formula  system  functional  remark  largest void radius at 18% strain (measured to the nearest nucleus) [angstrom]  peak sideways sliding between neighbouring atoms at ε = 18% [angstrom]
Σ3 (112)[1-10] symmetric tilt GB of CsCl-prototype NiAl  normal tension at 0 K, lateral dimensions held fixed, 44-site periodic bicrystal, 4.0 Å narrowest, boundaries 13 Å apart, 450 eV basis cutoff, strain taken against the clean bicrystal's length  r2SCAN  not fully relaxed  2.6  0.7